First-principles data

## diffusion of the pair of substitutional S and a vacancy on Ni sites along the Σ5 (310)[001] symmetric tilt grain boundary in fluorite NiSi2
r2SCAN meta-GGA results
remark: not checked against measurements; a path might leave an antisite behind; the defect's lowest form includes an antisite, and might come apart; a lower path may exist
lowest-direction migration energy relative to bulk: 0.36 eV
migration barrier in the easiest direction minus the bulk's, plus the segregation energy: -2.63 eV

## diffusion of the pair of substitutional S and a vacancy on Cu sites along the coincidence interface of Al-terminated θ-CuAl2(001) with TiN(001), matched at 1:4 surface cells, rotated by 0°, TiN strained by 0.3% and 0.3%
GGA-PBEsol results
remark: the same calculation in r2SCAN missed its lab check; an idealized interface; a path might leave an antisite behind; the defect's lowest form includes an antisite, and might come apart; a lower path may exist
lowest-direction migration energy relative to bulk: 0.60 eV
migration barrier in the easiest direction minus the bulk's, plus the segregation energy: 0.49 eV